First-principles data

Task: estimate the HSE03 result for Ti4W5 [P-3m1] (-2% (10-10) biaxial strain).
Answer: V/N 15.7 Å3/atom

Q: What does HSE06+D3 give for SO2 [Aea2] (P = 1.5 GPa)?
A: The electron band mass is 2.14 m_0.

Task: estimate the GW (G0W0 from r²SCAN) result for AlSiTaO6 [P4_2nm].
Answer: calculated lowest direct band-gap energy E_dir 4.410 eV

Task: estimate the MGGAC result for Li3CeSb2 [P-3m1] (+3.6% shear strain between [11-20] and [1-100]).
Answer: net spin moment 0.17 Bohr magnetons per atom

Q: What does GGA-PBEsol give for Al4CO4 [Cmc2_1]?
A: The electron band mass is 0.38 m_0.

Q: What does PBEsol+U+D3(BJ) give for GdSc2ZnN [P4/mmm]?
A: The V/N is 17.6 Å3/atom.

Task: estimate the PET-OMat-S (machine-learned potential) result for WCu4 [I4/m].
Answer: bulk modulus B0 170 GPa

Q: What does rVV10 give for C14H24Pb2 [C2/m] (remark: without LO-TO splitting)?
A: The highest-frequency Γ mode without LO–TO splitting is 3114 cm⁻¹.

Q: What does HSE give for In2Ga3P4As [Cm] (+2% strain along the [100] axis, no transverse cell relaxation)?
A: The mean nearest-neighbor separation is 2.432 angstrom, the min. Ga–1NN distance is 2.372 angstrom and the distance from Ga to its farthest first-shell neighbor is 2.478 angstrom.

Task: estimate the r²SCAN result for Cd3HgZn4Se8 [R3m].
Answer: electron band mass 0.08 m_0

Q: What does HSE give for Mg4SSe2Te [Ama2]?
A: The calculated VBM–CBM gap is 2.65 eV.

Task: estimate the rVV10 result for Sb4TeSe3Cl4 [P3m1].
Answer: electron band mass 0.24 m_0

Q: What does SevenNet-l3i5 (machine-learned potential) give for La2ScTe [R-3m]?
A: The V/N is 35.1 Å3/atom.

Task: estimate the GAM result for Sc3IrRhPb [I4/mmm].
Answer: V/N 20.0 Å3/atom

Q: What does PET-MAD-S 1.6+D3(BJ) (machine-learned potential) give for ZrTeFI [R3m] (ordered R3m structure with 55% unlike-atom pairs)?
A: The V/N is 25.0 Å3/atom.

Task: estimate the r²SCAN result for TaVAl6 [Cmmm] (-1% (010) biaxial strain).
Answer: distance from V to its farthest first-shell neighbor 2.805 angstrom and strain along the (010) plane normal 0.289 %

Q: What does HSE give for Ca3CdO [Pm-3m]?
A: The density of states N(E) averaged over approximately EF ± 0.2 eV is 0.426 states/eV per atom.

Task: estimate the WC result for H8As2ClF [F-43m] (remark: doubtful).
Answer: hole effective mass mh* harmonically averaged over directions 0.979 m_0

Task: estimate the HSE06+D3(BJ) result for simple cubic As (remark: doubtful).
Answer: density of states N(E) averaged over approximately EF ± 0.4 eV 0.208 states/eV per atom

Task: estimate the optB86b-vdW+SOC result for UCo2Si2 [Fmmm] (+3% (001) biaxial strain).
Answer: net spin moment 0.01 Bohr magnetons per atom

Q: What does PET-OMAD-S (machine-learned potential) give for LuZn4 [I4/mmm]?
A: The V/N is 16.4 Å3/atom.

Q: What does PET-OMat-S (machine-learned potential) give for CoPdSi4 [R-3m]?
A: The G_VRH is 44.23 GPa, the isotropic Young's modulus in the Voigt–Reuss–Hill (VRH) scheme is 120.1 GPa, the C11 is 206.4 GPa, the C12 is 114.9 GPa, the C13 is 109.0 GPa and the C33 is 184.4 GPa.

Task: estimate the rev-vdW-DF2 result for Hf2PtS6 [R-3] (P = 2 GPa).
Answer: V/N 20.0 Å3/atom

Q: What does revTPSS give for Ga5NAs4 [Imm2]?
A: The density of states N(E) averaged over approximately EF ± 0.2 eV is 0.019 states/eV per atom.